Calculations on butanal adsorbed on Ru(0001), with a quarter layer of O in hcp hollows (2×2) (molecular adsorbate, areal density 0.99 nm⁻²) with vdW-DF2 yield a shortest bond from adsorbate C to surface Ru of 2.23 Å.